r²SCAN+rVV10 gives monoclinic ZrTe2Br5 (11-1) [C2/m, monoclinic] an E_surf of 0.15 J/m^2.
r2SCAN gives hexagonal Hf2Ti2Al3 [P6/mmm, hexagonal] a theoretical density of 7.21 g/cm^3, an energy above the convex hull of competing phases of -33 meV atom⁻¹, a crystal binding energy relative to isolated atoms of 5.15 eV atom⁻¹ and an electronic DOS g(EF) of 0.43 per eV per atom.